Calculated properties

the gas-phase dissociation AlMe2(tBu)⁺ → AlMe(tBu) + CH3⁺ / ωB97M-V//ωB97X-D3(BJ) (remark: not checked against measurements) / dissociation energy at 0 K: 5.70 eV
gas-phase dissociation LaCl2(OiPr)⁻ → LaCl(OiPr) + Cl⁻ / ωB97M-V//ωB97X-D3(BJ) (remark: not checked against measurements) / dissociation energy at 0 K: 2.72 eV
gas-phase dissociation RhH(chd)⁻ → RhH⁻ + chd, chd: 1,3-cyclohexadiene / ωB97M-V//ωB97X-D3(BJ) (remark: not checked against measurements) / dissociation energy at 0 K: 1.93 eV
gas-phase dissociation TiCl4(NMe3)⁺ (in loosely held pieces) → TiCl3(NMe3) + Cl⁺ / ωB97M-V//ωB97X-D3(BJ) (remark: not checked against measurements) / dissociation energy at 0 K: 7.61 eV
TiClBr⁻(g) → TiCl⁻(g) + Br(g) / ωB97M-V//ωB97X-D3(BJ) (remark: not checked against measurements; a ground state's spin is unsure; the ion may have a lower form) / dissociation energy at 0 K: 4.45 eV
reaction SiCl₂(OH₂)⁺(g) → SiCl(OH₂)(g) + Cl⁺(g) / ωB97M-V//ωB97X-D3(BJ) (remark: not checked against measurements) / dissociation energy at 0 K: 9.29 eV
gas-phase fragmentation reaction [AlH₂(OH₂)]⁺ → [H₂O]⁺ + AlH₂ / ωB97M-V//ωB97X-D3(BJ) (remark: not checked against measurements) / dissociation energy at 0 K: 7.62 eV
gas-phase dissociation CrF5⁺ (in loosely held pieces) → CrF4 + F⁺ / ωB97M-V//ωB97X-D3(BJ) (remark: not checked against measurements; a ground state's spin is unsure; spin-contaminated) / dissociation energy at 0 K: 5.36 eV
unimolecular gas-phase decomposition of the rearranged NiOCl monocation to NiCl⁺ + O / ωB97M-V//ωB97X-D3(BJ) (remark: not checked against measurements; unsure, as CCSD(T) disagrees; spin-contaminated; lacks the spin-orbit correction) / dissociation energy at 0 K: 2.06 eV
TaH₂Cl⁻(g) → TaHCl⁻(g) + H(g) / ωB97M-V//ωB97X-D3(BJ) (remark: not checked against measurements; a ground state's spin is unsure) / dissociation energy at 0 K: 2.83 eV
SiF₃(OAc)⁻(g) → SiF₂(OAc)⁻(g) + F(g) / ωB97M-V//ωB97X-D3(BJ) (remark: not checked against measurements) / dissociation energy at 0 K: 4.71 eV
gas-phase dissociation Si(OMe)2(OiPr)⁻ → Si(OMe)(OiPr) + OCH3⁻ / ωB97M-V//ωB97X-D3(BJ) (remark: not checked against measurements) / dissociation energy at 0 K: 2.72 eV
gas-phase dissociation Zr(NHMe)(OMe)3⁻ → Zr(NHMe)(OMe)2 + OCH3⁻ / ωB97M-V//ωB97X-D3(BJ) (remark: not checked against measurements; the ion is at best metastable) / dissociation energy at 0 K: 2.88 eV
reaction MoOF₃⁺(g) → MoF₃(g) + O⁺(g) / ωB97M-V//ωB97X-D3(BJ) (remark: not checked against measurements) / dissociation energy at 0 K: 10.35 eV
gas-phase dissociation YCl3(C2H4)⁺ (in loosely held pieces) → YCl2(C2H4)⁺ + Cl / ωB97M-V//ωB97X-D3(BJ) (remark: not checked against measurements; DFT may falsely share the charge between the ion's pieces) / dissociation energy at 0 K: 1.39 eV
GaCl₂⁻(g) → GaCl⁻(g) + Cl(g) / ωB97M-V//ωB97X-D3(BJ) (remark: not checked against measurements) / dissociation energy at 0 K: 4.92 eV
gas-phase dissociation GeF4(NMe3)⁺ (in loosely held pieces) → GeF4⁺ + NMe3 / ωB97M-V//ωB97X-D3(BJ) (remark: not checked against measurements) / dissociation energy at 0 K: 7.14 eV
the gas-phase dissociation ZnMe(OAc)⁻ → Zn(OAc)⁻ (rearranged) + CH3 / ωB97M-V//ωB97X-D3(BJ) (remark: not checked against measurements; the ion is at best metastable) / dissociation energy at 0 K: 1.32 eV
gas-phase dissociation HfCl(OMe)2⁺ → Hf(OMe)2⁺ + Cl / ωB97M-V//ωB97X-D3(BJ) (remark: not checked against measurements) / dissociation energy at 0 K: 4.84 eV
gas-phase cleavage of the parent ion BCl₂Br⁺ into the fragment ion BCl₂⁺ and atomic Br / ωB97M-V//ωB97X-D3(BJ) (remark: not checked against measurements) / dissociation energy at 0 K: 0.70 eV
gas-phase dissociation AlCl(NEtMe)⁺ (rearranged) → AlCl + NEtMe⁺ (rearranged) / ωB97M-V//ωB97X-D3(BJ) (remark: not checked against measurements) / dissociation energy at 0 K: 0.39 eV
reaction HfF₃Cl⁺(g) → HfF₂Cl(g) + F⁺(g) / ωB97M-V//ωB97X-D3(BJ) (remark: not checked against measurements) / dissociation energy at 0 K: 12.28 eV
reaction FeBr(CO)₃⁺(g) → Fe(CO)₃(g) + Br⁺(g) / ωB97M-V//ωB97X-D3(BJ) (remark: not checked against measurements; far from the other functionals) / dissociation energy at 0 K: 7.32 eV
the gas-phase dissociation As(SH)2⁺ → As(SH) + SH⁺ / ωB97M-V//ωB97X-D3(BJ) (remark: not checked against measurements) / dissociation energy at 0 K: 5.51 eV